DFT results

(110)-oriented Li2CaI4 surface (C2/m), d_slab = 4.3 Å / GGA-PBEsol / CBM depth below vacuum 2.65 eV
(11-20)-oriented Cd3S2Te surface (P3m1), d_slab = 4.3 Å / HISS+SOC / CBM depth below vacuum 3.28 eV
ordered W0.5Mo0.5S2 (Pc), isolated sheet, number of layers: 1 / HSEsol / CBM depth below vacuum 3.92 eV
Rb2CaZn2Se4 (C2/m), (010) surface, 4.1 Å film / r2SCAN+rVV10 / CBM depth below vacuum 1.86 eV
(11-20)-oriented Rb2NaIrCl6 surface (P-3m1), d_slab = 10.5 Å / GGA-PBEsol / CBM depth below vacuum 3.57 eV
(100)-oriented stannite copper cadmium germanium selenide surface (I-42m), d_slab = 5.7 Å / GGA-PBEsol / CBM depth below vacuum 4.46 eV
(010)-oriented InGa3AlSb5 surface (Cm), d_slab = 8.8 Å / GAM / CBM depth below vacuum 3.76 eV
Ge3Si (Pmm2), (010) surface, 6.5 Å film, hydrogen-capped / mBEEF / CBM depth below vacuum 3.68 eV
PbMn2I6 (C2/m), isolated sheet, 2L / DFT-LDA (remark: doubtful: the k-points may have missed a band edge, or a crossing of bands) / CBM depth below vacuum 4.01 eV
(010)-oriented Rb2CdO2 surface (Pbcn), d_slab = 9.5 Å / HSE / CBM depth below vacuum 1.77 eV
Sc2Te3 (Immm), (010) surface, 11.5 Å film / GGA-PBEsol / CBM depth below vacuum 4.68 eV
MgZn3S4 (Cm), (010) surface, 3.8 Å film / SG4 / CBM depth below vacuum 2.98 eV
(001)-oriented copper(II) tantalate surface (P-1), d_slab = 5.9 Å / HSE (remark: not the ground state) / CBM depth below vacuum 2.35 eV
(10-10)-oriented CsInBr3 surface (R-3), d_slab = 4.7 Å / HISS / CBM depth below vacuum 3.03 eV
CdZnO2 (Pna21), (010) surface, 6.9 Å film / HSE / CBM depth below vacuum 4.32 eV
(010)-oriented ZnSnPSb surface (Cc), d_slab = 12.7 Å / vdW-DF-C09 / CBM depth below vacuum 4.35 eV
GaCl (C2/m), sheet, 2 layers / r2SCAN+D3(BJ) / CBM depth below vacuum 3.87 eV
(110)-oriented Fr3FeF6 surface (Fm-3m), d_slab = 6.8 Å / HSE / CBM depth below vacuum 1.52 eV
(010)-oriented Cs2WO2F4 surface (C2/m), d_slab = 12.3 Å / MS0 / CBM depth below vacuum 3.07 eV
(010)-oriented SrZn2F6 surface (C2/m), d_slab = 4.0 Å / DFT-LDA / CBM depth below vacuum 2.85 eV
MgHg2Se3 (Imm2), (100) surface, 6.5 Å film / EV93 / CBM depth below vacuum 3.73 eV
SrAuP (Immm), (100) surface, 8.6 Å film / SOGGA / CBM depth below vacuum 3.27 eV
(100)-oriented ordered YAs0.2Sb0.8 surface (I4/mmm), d_slab = 4.3 Å / HSE / CBM depth below vacuum 3.46 eV
(010)-oriented Ag2SiTe3 surface (Cc), d_slab = 6.6 Å / MS0 / CBM depth below vacuum 5.06 eV